PBE+D3(BJ) gives CdHgBr2I2 (P-4m2) (+3% biaxial strain in the (001) plane) a min. optical phonon freq. at Γ (imag. as negative) of 16.25 cm^-1.
DFT-PBEsol predicts that cubic KMgH₃ (Pm-3m, no. 221) (-0.75% biaxial strain in the (001) plane) has a min. optical phonon freq. at Γ (imag. as negative) of 191.6 cm^-1.
PET-OMAD-S (machine-learned potential) predicts that TiMoN2 (P63/mmc) has a min. optical phonon freq. at Γ (imag. as negative) of 118.4 cm^-1.
DFT-PBE gives orthorhombic GeHf₂O₆ (C222, no. 21) (remark: doubtful) a min. optical phonon freq. at Γ (imag. as negative) of -28.83 cm^-1.